DFT results

compound & symmetry & system & method & remark & result & expt. \\
\hline
MnO & R-3m & Fe$_\text{Mn}$ defect, under -3.6% of biaxial strain in the (0001) plane, 1 in 14 & HSE & doubtful & theoretical largest spacing between adjacent energy levels near the Fermi level 2.796 eV & undoped MnO (Fm-3m): band gap 3.7 eV \\
RhGaSe$_{3}$ & - & V$_\text{Se}^{0}$ defect (next to 1 Ga and 3 Rh) in a sheet, 20-atom cell & r²SCAN & doubtful & ionisation energy 5.35 eV & - \\
Pt3Ag & I4/mmm & Pb substituting for Ag, 20% Pb & r²SCAN & - & a-axis lattice constant 4.001 Å; c 7.972 Å; mean dopant–neighbour distance over the 12 closest atoms 2.851 Å; change in cell volume per atom 1.977 % & - \\
Nb4WMo5 & P4/mmm & (110) surface, 9.0 Å film & LDA & doubtful: it includes the strain energy of another functional's geometry & surface energy γ 3.14 J/m² & - \\
Ga$_{3}$AlBAs$_{5}$ & Imm2 & Pb$_\text{Al}$ defect, 1 in 5 & HSE & doubtful: it includes the strain energy of another functional's geometry & substitutional energy 2.78 eV & - \\
ZrPt$_{2}$Se$_{5}$Te & Cm & free-standing 2D crystal, 1 layer & r2SCAN+D3(BJ) & - & theoretical band-gap energy 0.89 eV & - \\
VSnPt$_{2}$Se$_{8}$ & P2/m & Pb$_\text{Sn}$ defect, 1 in 4 & r2SCAN+rVV10 & doubtful: the cells may differ in a second way, such as a distortion that only some of them made, so their differences needn't come from the stated change & average DOS within approximately ±0.4 eV of the Fermi level 0.326 states/eV per atom; near-E$_{F}$ spin polarization 35.73 %; net spin magnetisation per cell 4.174 μB; largest local spin magnetic moment μ$_{spin}$ 1.407 μB & - \\
MgCuAgGeO4 & I-4 & - & SevenNet-0 (machine-learned potential) & - & E$_{f}$ -1.36 eV/atom & - \\
Sc3PdCu8 & P3m1 & neutral Pd-on-Cu antisite (site 3 of 4), 36-atom cell, from the pure elements & r2SCAN+SOC & doubtful: it includes the strain energy of another functional's geometry & defect formation enthalpy ΔH$_{f}$ -0.79 eV & - \\
MgAl2O4 & Cmcm & C substituting for O (next to 3 Al), 6.25% C & PBEsol+SOC & - & net spin magnetisation per cell 1.997 μB; largest local spin magnetic moment μ$_{spin}$ 0.722 μB; max. abs. orbital moment on a single atom 0.001 μB & - \\
(11-20) Rb$_{2}$K$_{2}$CdP$_{2}$ surface & R-3m & 8.7 Å film & HSE & - & theoretical smallest valence-to-conduction band gap at the same k-point 0.800 eV & - \\
(110) HfCrRuAl surface & F-43m & 19.8 Å film & GGA-PBEsol & - & largest local spin magnetic moment μ$_{spin}$ 3.106 μB & - \\
Fr2SnI4 & - & (100) film, about 9 Å thick (on the ordered crystal's own axes), with Br for the outermost I & GGA-PBEsol & - & theoretical smallest valence-to-conduction band gap at the same k-point 1.391 eV & - \\
KInTe$_{2}$ & I4/mcm & - & HSE & - & theoretical band-gap energy 1.81 eV & - \\
(10-11) MgCoO$_{3}$ surface & R-3 & 8.1 Å film & r2SCAN+rVV10 & doubtful: it includes the strain energy of another functional's geometry & surface energy γ 1.86 J/m² & - \\
ceria (CeO2) & Fm-3m & (111) surface, 9.3 Å film & optB88-vdW & - & electron affinity 5.28 eV & CeO2 (Fm-3m): electron affinity 4 eV (from conduction band minimum versus vacuum) \\
wurtzite ZnSe & - & - & LDA & - & theoretical largest spacing between adjacent energy levels near the Fermi level 1.303 eV; theoretical energy separation between the highest filled and lowest empty states 1.303 eV & band gap 2.8 eV (wurtzite) \\
(110) Nb$_{2}$Au$_{3}$ surface & I4/mmm & 6.1 Å film & HSEsol & - & theoretical band-gap energy 0.00 eV & - \\
Nb2BGe & P63/mmc & neutral Ge vacancy, 32-atom cell & SCAN & doubtful & average DOS within approximately ±0.4 eV of the Fermi level 0.505 states/eV per atom & - \\
Rh$_{2}$MoO$_{6}$ & P4$_{2}$/mnm & - & GGA-PBEsol & - & theoretical band-gap energy 0.00 eV & - \\
(001) FeB-type ZrGe surface & - & 10.7 Å film & HSEsol & - & theoretical band-gap energy 0.00 eV & bulk ZrGe (Pnma): band gap 0 eV (metallic, no gap) \\
Sn$_{2}$Se$_{3}$Te & Pm & free-standing 2D crystal, 1 layer & r2SCAN+D3(BJ)-ATM+SOC & doubtful: it includes the strain energy of another functional's geometry & E$_{f}$ -0.27 eV/atom & - \\
LiSrZnF$_{6}$ & P312 & V$_\text{F}^{0}$ defect, 27-atom cell & rev-vdW-DF2 & - & average DOS within approximately ±0.4 eV of the Fermi level 0.539 states/eV per atom & - \\
(001) GdLuO$_{3}$ surface & Pnma & 11.2 Å film & GGA-PBEsol & - & ionisation energy 5.01 eV & - \\
CdIn2Se4 & Fmm2 & Sn substituting for In (site 2 of 2), 1 in 8 & r2SCAN+rVV10 & - & substitutional energy 1.41 eV & - \\
(10-10) YSc$_{2}$Al$_{6}$ surface & P6/mmm & 13.4 Å film & LDA & - & average DOS within approximately ±0.2 eV of the Fermi level 0.563 states/eV per atom & - \\
In2SSeTe & Cm & sheet, 2 layers & rev-vdW-DF2 & doubtful & E$_{vac}$ − E$_{F}$ 5.09 eV & - \\
CuAl2-type Fe$_{2}$B & - & Ga$_\text{Fe}$ defect, 1 in 16 & r2SCAN+rVV10 & doubtful: it includes the strain energy of another functional's geometry & substitutional energy 1.00 eV & - \\
VNb$_{2}$TaC$_{4}$ & R-3m & Ge$_\text{C}$ defect (next to 3 Nb and 3 Ta), 1 in 16 & LDA & - & average DOS within approximately ±0.4 eV of the Fermi level 0.418 states/eV per atom & - \\
CaZn$_{3}$Ge$_{2}$ & C2/m & - & r2SCAN+SOC & - & average DOS within approximately ±0.4 eV of the Fermi level 0.203 states/eV per atom & - \\
beta-Nb$_{2}$C & - & Si$_\text{Nb}$ defect, 1 in 18 & SevenNet-l3i5 (machine-learned potential) & - & substitutional energy 1.41 eV & - \\
(110) C49 HfGe$_{2}$ surface & - & 14.7 Å film & r2SCAN+D3(BJ) & - & average DOS within approximately ±0.2 eV of the Fermi level 0.256 states/eV per atom & - \\